DFT results

crystal  space group  method  result
Ag6VF12  R-3, No. 148  r²SCAN  distance to the next valence band of its spin 0.00 eV
Ba2MnTaO6  C2/c, No. 15  r²SCAN+U  distance to the next valence band of its spin 0.61 eV
CsTlPaCl6  P-31c, No. 163  r²SCAN+rVV10  distance to the next valence band of its spin 0.00 eV; distance to the valence top of the other spin 2.67 eV
Na2NiPd2O6  C2/m, No. 12  r²SCAN+U  distance to the next valence band of its spin 0.17 eV
Li2PbUSe4  P2/m, No. 10  r²SCAN  distance to the next valence band of its spin 0.23 eV
K3CoBr5  I4/mcm, No. 140  r²SCAN+U+rVV10  distance to the next valence band of its spin 0.05 eV
FrCuF3  P4/mbm  r²SCAN  distance to the next valence band of its spin 0.15 eV
CaCrO(AsO4)  C2/c, No. 15  r²SCAN+U  distance to the next valence band of its spin 0.00 eV
Nb4SiSe8  R3m, No. 160  r²SCAN  distance to the next valence band of its spin 0.10 eV
Fr2VCl5F  I4mm, No. 107  r²SCAN+U+rVV10  distance to the next valence band of its spin 0.23 eV
Tl2MnNp2Se6  C2/m, No. 12  r²SCAN+rVV10  distance to the next valence band of its spin 0.06 eV
MnTl2SnPo4  I-42m, No. 121  r²SCAN+rVV10  distance to the next valence band of its spin 0.15 eV
CuSiF6·4H2O  P21/c  r²SCAN+rVV10  distance to the next valence band of its spin 0.00 eV; distance to the valence top of the other spin 0.46 eV
BaSr3Pu2N6  C2/m  r²SCAN  distance to the next valence band of its spin 0.00 eV
CsTi3Si2O(PO4)6  C2/c, No. 15  r²SCAN+U  distance to the next valence band of its spin 0.00 eV; distance to the valence top of the other spin 2.92 eV
CsCrP2Se4S3  C2, No. 5  r²SCAN+rVV10  distance to the next valence band of its spin 0.10 eV